Simulation summary

Cd$_{3}$HgZn$_{2}$Te$_{6}$ [#156], at 3 GPa by Stillinger-Weber (force field) => cell volume per atom 30.1 A^3/atom
κ-Co$_{3}$AlC [#221], on the lattice of Co3ZnC by GGA-PBEsol (remark: doubtful) => density of states within about 0.2 eV of the Fermi energy 0.510 states/eV per atom
Sn2GeSi [P3m1] by WC => cell volume per atom 27.6 A^3/atom
AgCu$_{2}$Sn [#216] by GGA-PBE => ΔH$_{f}$ 0.12 eV/atom